Within PBEsol+DMFT, the (100) surface of V3PtN (C2/m) (4.4 Å film) is found to have a largest persistent d-electron local moment in the paramagnet of 0.470 μB, a maximum equal-time d-shell moment of 2.039 μB and a quasi-particle mass in units of the bare band mass of 1.383. Within PBEsol+DMFT, HfNb2IrO8 (No. 65) is found to have a largest persistent d-electron local moment in the paramagnet of 0.150 μB and a maximum equal-time d-shell moment of 1.414 μB. Within PBEsol+DMFT, half-Heusler ScRhTe is found to have a largest persistent d-electron local moment in the paramagnet of 0.034 μB and a maximum equal-time d-shell moment of 1.102 μB. Within PBEsol+DMFT, FeAl2Cd4 (No. 12) is found to have a largest persistent d-electron local moment in the paramagnet of 1.026 μB, a maximum equal-time d-shell moment of 1.939 μB and a quasi-particle mass in units of the bare band mass of 1.896. Nb6MnRh (No. 200) was studied in PBEsol+DMFT, where its largest persistent d-electron local moment in the paramagnet equals 1.038 μB and its maximum equal-time d-shell moment equals 2.421 μB. Within PBEsol+DMFT, IrNi5 (No. 12) is found to have a largest persistent d-electron local moment in the paramagnet of 0.256 μB, a maximum equal-time d-shell moment of 1.057 μB and a quasi-particle mass in units of the bare band mass of 1.678. Substitutional O on the B site (O_B) in TbRu3B2 (No. 191) (16.7% O-doped) was studied in PBEsol+DMFT, where its largest persistent d-electron local moment in the paramagnet equals 0.096 μB and its maximum equal-time d-shell moment equals 1.514 μB. trivanadium tetrasulfide (No. 12) was studied in PBEsol+DMFT, where its largest persistent d-electron local moment in the paramagnet equals 2.156 μB and its maximum equal-time d-shell moment equals 2.547 μB. Within PBEsol+DMFT, tetragonal BaNi2P4 is found to have a largest persistent d-electron local moment in the paramagnet of 0.057 μB, a maximum equal-time d-shell moment of 0.975 μB and a quasi-particle mass in units of the bare band mass of 1.150. V8N(100) surface (No. 136) (4.3 Å thick film) was studied in PBEsol+DMFT, where its largest persistent d-electron local moment in the paramagnet equals 0.673 μB, its maximum equal-time d-shell moment equals 2.083 μB and its quasi-particle mass in units of the bare band mass equals 1.563. A neutral Cr-on-Sb antisite defect (Cr_Sb) in CrPt6Sb (No. 123) (32-atom supercell) was studied in PBEsol+DMFT, where its largest persistent d-electron local moment in the paramagnet equals 3.810 μB and its maximum equal-time d-shell moment equals 3.988 μB. Within PBEsol+DMFT, CoCu (No. 166) is found to have a largest persistent d-electron local moment in the paramagnet of 0.821 μB and a maximum equal-time d-shell moment of 1.620 μB. Neutral O in an interstitial position (O_i) in Sc6MnAs2 (No. 189) (27-atom supercell) was studied in PBEsol+DMFT, where its largest persistent d-electron local moment in the paramagnet equals 0.327 μB and its maximum equal-time d-shell moment equals 2.151 μB. A neutral Mo vacancy in TaMoFe4 (F-43m) (24-atom cell) was studied in PBEsol+DMFT, where its largest persistent d-electron local moment in the paramagnet equals 0.740 μB and its maximum equal-time d-shell moment equals 1.917 μB. Substitutional I on the S site (I_S) in 2H-niobium disulfide (1 in every 16 substituted) was studied in PBEsol+DMFT, where its largest persistent d-electron local moment in the paramagnet equals 0.219 μB and its maximum equal-time d-shell moment equals 1.693 μB. MnFe2Co3(010) surface (No. 65) (6.0 Å thick film) was studied in PBEsol+DMFT, where its largest persistent d-electron local moment in the paramagnet equals 3.406 μB and its maximum equal-time d-shell moment equals 3.599 μB.